With B2GP-PLYP-D3(BJ)//ωB97X-D3(BJ), we obtain for the gas-phase electron–VO$_{2}$Cl collision process yielding the VOCl⁺ fragment ion, a neutral O atom and 2 free electrons (remark: not checked against measurements) a thermochemical onset at 0 K of 14.69 eV.
Calculations on the gas-phase transition state leading from Ru(CH$_{2}$CHCHCH$_{2}$)(CO)$_{2}$ and SiH$_{2}$Cl$_{2}$ to the oxidative-addition product Ru(CH$_{2}$CHCHCH$_{2}$)(SiH$_{2}$Cl)Cl(CO)$_{2}$ (via the spin-singlet route) with ωB97X-D3(BJ) yield a magnitude of the imaginary vibrational frequency of 107 cm-1 and a Hirshfeld fragment charge (first reactant) of 0.14 e.
With PBE0-D3(BJ), we obtain for gaseous Y(NiPr2)3 a dipole moment of 2.58 D, an E(HOMO) of -5.04 eV, a calculated HOMO–LUMO gap of 4.60 eV, a zero-point vibrational energy of 1523.3 kJ/mol, a molar entropy under standard conditions of pressure, 298 K of 795 J/(mol K) and a harmonic vibrational frequency of the most intense IR band of 3119 cm-1.
With scalar-relativistic MP2, we obtain for the isolated neutral Cl–Co diatomic system (lowest state found, E(AB) − E(A) − E(B)) (remark: not checked against measurements) a pair potential V(r) at r = 0.5 Å of 880.5 eV, a pair potential V(r) at r = 0.6 Å of 503.5 eV, a pair potential V(r) at r = 0.7 Å of 276.0 eV, a pair potential V(r) at r = 0.8 Å of 153.8 eV, a pair potential V(r) at r = 0.9 Å of 90.09 eV and a pair potential V(r) at r = 1 Å of 55.42 eV.